Calculated properties

Within MACE-MPA-0 (machine-learned potential), In2Pu in Fd-3m is found to have an incompressibility of 54 GPa.
Rh6CrLu in P4/mmm was studied in DFT-r2SCAN, where its incompressibility equals 226 GPa.